{"compound": "cubic aluminum phosphide", "system": "B at the Al position (B_Al), neutral, 1e20 defects/cm³", "method": "PBEsol (partly with r2SCAN force constants) + T-matrix and Boltzmann transport", "remark": "the same calculation in r2SCAN missed its lab check", "κ_lat at room temperature with boundary scattering (L = 20 nm) [W m-1 K-1]": 9.69, "κ_lat at room temperature with boundary scattering (L = 100 nm) [W m-1 K-1]": 20.0, "κ_lat at room temperature with boundary scattering (L = 1000 nm) [W m-1 K-1]": 38.2}
{"compound": "elementary step HCHO* + * → CH2* + O* on Pt(111)", "method": "harmonic transition-state theory on RPBE//rev-vdW-DF2", "remark": "the reactant is unbound in this method, so this means little", "base-10 logarithm of the forward reaction rate constant in s⁻¹ at 200 °C": -2.4, "base-10 logarithm of the forward reaction rate constant in s⁻¹ at 300 °C": 0.4, "base-10 logarithm of the forward reaction rate constant in s⁻¹ at 400 °C": 2.3}
{"compound": "gas-phase electron-impact dissociative ionization e + SiH3(OH) → SiH2(OH)⁺ + H + 2e", "method": "B2GP-PLYP-D3(BJ)//ωB97X-D3(BJ)", "remark": "not checked against measurements", "thermochemical threshold at 0 K [eV]": 11.08}
{"compound": "Ge(111):Cl", "system": "reaction SiH4(g) + Cl* → SiH3* + HCl(g) (exchange with a surface group; the two bonds swap partners) at a surface Ge atom, 1.25 nm² cell", "method": "HSE06-D3(BJ)//r2SCAN+rVV10 with a ωB97M-V cluster correction", "remark": "not checked against measurements", "transition-state energy relative to the adsorbed state [eV]": 2.63, "transition state energy with respect to the isolated reactants [eV]": 2.47, "reverse barrier height with respect to the products in their adsorbed state [eV]": 2.53, "energetic span of the reaction path, desorption included (largest rise from any state to a later one) [eV]": 2.63}
{"compound": "Ge dangling bond back-bonded to two Ge and one O near the Al2O3/Ge(001) interface", "system": "0.3 Å into the Ge from interface 2, the lower (001) face of Ge against Al2O3, total charge +1, reaction: among the atoms of Ge-H + H in a bond of the channel, a step that breaks Ge-H, Ge-H, Ge-H and O-Al and forms Ge-H, Ge-Ge and O-H", "method": "HISS", "remark": "one path at one site in one model; a more direct path may be much lower; not checked against measurements", "relative energy of the transition state (zero: isolated neutral dangling bond + gaseous H2 + hole at the top of the Ge valence band) [eV]": 0.87}
{"compound": "NH2/amorphous InGaZnO4 adsorption system with a bare substrate", "system": "coverage 0.86 per nm², intact", "method": "r2SCAN+rVV10", "remark": "the gap nearly closes, so it's sensitive to the cell and method; one small patch, and a learned potential made the glass", "Bader net charge on the adsorbed molecule or its fragments [e]": -0.47, "vacuum level shift upon adsorption [eV]": -0.44, "absolute value of the Hirshfeld magnetic moment on the adsorbate [Bohr magnetons]": 0.02}
{"compound": "decomposition of Al(CH3CH(CH2)CH3)2Cl* to Al(CH3CH(CH2)CH3)Cl* and CH3CH(CH2)CH3* on the Al/Ni-terminated (110) surface of NiAl", "method": "r2SCAN+rVV10//rev-vdW-DF2", "remark": "this method puts whole depositions too far uphill", "ΔrE for separately adsorbed species [eV]": -0.02}
{"compound": "m-hafnium oxide", "system": "pair made of Si at the Hf position and an O-site vacancy (Si_Hf–V_O), charge +1, spin 1/2, on the O site with 3 Hf at a mean 2.08 Å, about C1 symmetry, nucleus: O with 4 Hf at 2.16 to 2.29 Å, 5.89 Å from the atom with the most spin", "method": "HSE06", "remark": "this charge is never the stable one", "atomic p spin population ρp (PAW sphere) [electrons]": 0.007}
{"compound": "aqueous cleavage of the Si-O bond of Si(CH2SiH3)(OH)2-OSiH3 (a cluster model of a low-k film or a silane's monolayer) by HF2⁻", "system": "3 further explicit waters, etchant at 1 mol/L, an alternative to the lowest path found, associative path", "method": "ωB97M-V/C-PCM//B3LYP-D4", "remark": "this method missed its lab check", "ΔG‡ at 25 °C (maximum rise in G from the reactants or any prior minimum) [kJ mol⁻¹]": 83.5}
{"compound": "gaseous AlH3(thf)", "system": "name: trihydrido(tetrahydrofuran)aluminium", "method": "B2GP-PLYP-D3(BJ)//ωB97X-D3(BJ)", "remark": "not checked against measurements", "ionisation energy (vertical) [eV]": 9.70, "adiabatic ionization potential [eV]": 8.35}
{"compound": "β-gallium oxide", "system": "pair made of an O self-interstitial and an O self-interstitial (O_i–O_i), charge -2", "method": "r2SCAN", "mean Bader charge per atom for 2 Ga atoms lying 3.0 Å from the defect center [e]": 1.92, "mean Bader charge per atom for 2 O atoms lying 3.2 Å from the defect center [e]": -1.31, "mean Bader charge per atom for 2 O atoms lying 3.9 Å from the defect center [e]": -1.29, "mean Bader charge per atom for 2 O atoms lying 4.7 Å from the defect center [e]": -1.30}
{"compound": "amorphous In2O3", "system": "O atom (neighbours In at 2.03 Å (which has 5 O), In at 2.19 Å (6 O), In at 2.21 Å (6 O), In at 2.22 Å (5 O); 2.58 Å from the defect) at an O vacancy (charge +2; the missing O was bonded to 4 In; nearest metals In at 1.9 Å, In at 2.3 Å, In at 2.6 Å, In at 2.8 Å and In at 3.0 Å)", "method": "HSE06 on r2SCAN geometries", "remark": "such values missed their lab check; a learned potential made the glass", "nuclear quadrupole coupling constant C_Q of ¹⁷O [MHz]": 2.33, "asymmetry ηQ of the quadrupole coupling tensor": 0.53}
{"compound": "Si(001)-(2×1)-H surface", "system": "reaction Si3H8(g) + H* → SiH3* + Si2H6(g) (exchange with a surface group; the molecule's Si atom gives one of its own H atoms to the leaving group, and takes the surface's) at a surface Ge atom next to Ge, 2.36 nm² cell", "method": "transition-state theory on ωB97M-V//r2SCAN+rVV10 with a CCSD(T) cluster correction", "remark": "not checked against measurements", "log10 k (s⁻¹) for barrier crossing from the adsorbed state, 800 °C": 3.4, "log10 k (s⁻¹) for barrier crossing from the adsorbed state, 1000 °C": 5.0}
{"compound": "an isolated pair of neutral He and Mn atoms", "system": "lowest electronic state found, spin-unrestricted", "method": "scalar-relativistic r2SCAN", "expectation value of the total spin-squared operator S² at r = 2 Å": 8.78, "expectation value of the total spin-squared operator S² at r = 2.2 Å": 8.78, "expectation value of the total spin-squared operator S² at r = 2.4 Å": 8.78, "expectation value of the total spin-squared operator S² at r = 2.6 Å": 8.78, "expectation value of the total spin-squared operator S² at r = 2.8 Å": 8.78, "expectation value of the total spin-squared operator S² at r = 3 Å": 8.78}
{"compound": "Si(100)-(2×1) with every dimer capped by one OH and one H, the OH groups aligned on one side of the row", "system": "surface Si atom (bonded to 3 Si, and to O of the adsorbate; 1.5 Å below the adsorbate-free surface's top heavy atom) beside reacted acetone (turned into C3H7O (with H from the slab, on Si)), coverage 0.85 per nm²", "method": "r2SCAN ΔSCF on r2SCAN+rVV10 geometries", "remark": "other products may be lower", "BE(Si 2p3/2) relative to E_vac of the surface prior to adsorption (single-line experimental calibration) [eV]": 104.31, "binding energy offset of the silicon 2p3/2 photoemission peak from the substrate's own peak [eV]": 0.74, "initial-state contribution to the Si 2p3/2 core-level shift relative to the substrate peak [eV]": 0.38, "final-state (screening) contribution to the Si 2p3/2 binding energy shift from the substrate line [eV]": 0.36}
{"compound": "the reaction 1/2 [CoCl2]2(g) + 6 SiHCl3(g) → CoSi(s) + 5 SiCl4(g) + 3 H2(g)", "method": "optB88-vdW//rev-vdW-DF2", "remark": "this method missed its lab check, putting depositions too far uphill", "E_elec(products) − E_elec(reactants) [eV]": -3.00, "Gibbs reaction energy at 200 °C, all gases at 1 bar each [eV]": -3.19, "Gibbs reaction energy at 300 °C, all gases at 1 bar each [eV]": -3.20, "Gibbs reaction energy at 400 °C, all gases at 1 bar each [eV]": -3.22}